First-principles data

rhombohedral NaNbO3 (R3c); PBE; average high-frequency dielectric constant: 5.142; orientationally averaged refractive index in the long-wavelength limit: 2.268; birefringence n_∥ − n_⊥ relative to the optic axis: -0.094
K4ZnP2 (R-3m), (0001) in-plane biaxial strain of +1.5%; PBEsol (remark: doubtful); average high-frequency dielectric constant: 4.749